Computed values

formula, case, theory, remark, lattice constant (fixed at the monolayer value) [Å], interlayer binding energy per van der Waals gap [meV Å⁻²], ΔV (top vacuum − bottom vacuum) [mV], OOP 2D polarization (positive when pointing up) [pC/m]
5-layer stack of BN in Ab Bc Ca Bc Ca stacking, "registry given bottom first, anions in caps", rev-vdW-DF2, not checked against measurements, 2.509, 21.32, 275.2, 2.437